{"formula": "the reaction CoH(PF3)2* → Co(PF3)2* + H* on Al/Co-terminated CoAl(110)", "xc": "rev-vdW-DF2", "remark": "the saddle has no imaginary mode on a rigid slab", "Co-H distance in the transition state (breaking bond) [Å]": 2.25, "net Bader charge on the adsorbate in the transition state [e]": -1.19, "zero-point correction to the forward barrier [eV]": -0.05}